Computed values

compound  symmetry  theory  result
YbCN2  Pnma  r²SCAN  electron density of states mass 0.96 m_e; effective density of conduction states at 300 K 2.4e+19 per cm³; distance to the next conduction band 0.00 eV; hole mass 14 m_e; hole density of states mass 18 m_e; effective density of valence states at 300 K 1.9e+21 per cm³
C21H16O  P-1  r2SCAN+rVV10  electron density of states mass 6.8 m_e; effective density of conduction states at 300 K 4.4e+20 per cm³; distance to the next conduction band 0.00 eV; hole mass 4.5 m_e; hole density of states mass 5.1 m_e; effective density of valence states at 300 K 2.9e+20 per cm³
NaAgMnBr6  P312  r2SCAN+U+rVV10  electron density of states mass 10 m_e; effective density of conduction states at 300 K 8.2e+20 per cm³; distance to the next conduction band of its spin 0.03 eV; hole mass 10 m_e; hole density of states mass 9.7 m_e; effective density of valence states at 300 K 7.6e+20 per cm³
LuBiO3  R3c  r²SCAN  electron density of states mass 1.6 m_e; effective density of conduction states at 300 K 5.3e+19 per cm³; distance to the next conduction band 0.73 eV; hole mass 3.4 m_e; hole density of states mass 14 m_e; effective density of valence states at 300 K 1.2e+21 per cm³
NaSrLaF6  P3  r²SCAN  electron density of states mass 32 m_e; effective density of conduction states at 300 K 4.6e+21 per cm³; distance to the next conduction band 0.09 eV; hole mass 6.8 m_e; hole density of states mass 11 m_e; effective density of valence states at 300 K 8.8e+20 per cm³
NiPSe3  R-3  r2SCAN+rVV10  electron density of states mass 3.2 m_e; effective density of conduction states at 300 K 1.4e+20 per cm³; distance to the next conduction band of its spin 0.06 eV; hole mass 2.2 m_e; hole density of states mass 4.5 m_e; effective density of valence states at 300 K 2.4e+20 per cm³
AcRh(AsO4)2  C2/m  r²SCAN  electron density of states mass 5.9 m_e; effective density of conduction states at 300 K 3.6e+20 per cm³; distance to the next conduction band 0.54 eV; hole mass 3.6 m_e; hole density of states mass 5.3 m_e; effective density of valence states at 300 K 3.1e+20 per cm³
RbFeF3  Cmmm  r2SCAN+U  electron density of states mass 22 m_e; effective density of conduction states at 300 K 2.6e+21 per cm³; distance to the next conduction band of its spin 0.14 eV; hole density of states mass 29 m_e; effective density of valence states at 300 K 3.9e+21 per cm³; distance to the next valence band of its spin 1.93 eV
CaZnZr2N4  Cmcm  r²SCAN  electron density of states mass 0.82 m_e; effective density of conduction states at 300 K 1.9e+19 per cm³; distance to the next conduction band 0.07 eV; hole mass 1.2 m_e; hole density of states mass 2.2 m_e; effective density of valence states at 300 K 8.4e+19 per cm³
Ba3MoO6  P21/c  r²SCAN  electron density of states mass 1.2 m_e; effective density of conduction states at 300 K 3.2e+19 per cm³; distance to the next conduction band 0.00 eV; hole mass 4.9 m_e; hole density of states mass 9.8 m_e; effective density of valence states at 300 K 7.7e+20 per cm³
K2CoTiS4  Fddd  r2SCAN+rVV10  electron density of states mass 6.9 m_e; effective density of conduction states at 300 K 4.6e+20 per cm³; distance to the next conduction band of its spin 0.00 eV; hole mass 4.2 m_e; hole density of states mass 5.8 m_e; effective density of valence states at 300 K 3.5e+20 per cm³
Cs4HClF2  P2/m  r2SCAN+rVV10  electron density of states mass 1.4 m_e; effective density of conduction states at 300 K 4e+19 per cm³; distance to the next conduction band 0.00 eV; hole mass 10 m_e; hole density of states mass 8.9 m_e; effective density of valence states at 300 K 6.7e+20 per cm³